First-principles data

amorphous InGaZnO4 with 6.9 OH per nm², band of the Si-H stretch of SiH2 bonded to two O (2 modes per cell) at the reacting site after the step O-SiH2(NHtBu)* + H2O → O-SiH2(OH)* + tBuNH2 (earlier: SiH2(NHtBu)2 binds at O-H and loses NHtBu as tBuNH2), 1.2 nm² cell
functional: r2SCAN+rVV10
remark: not checked against measurements; one small patch, and a learned potential made the glass; the product may have lower forms
integrated IR absorption intensity per cell, polarised along the surface normal: 25 km/mol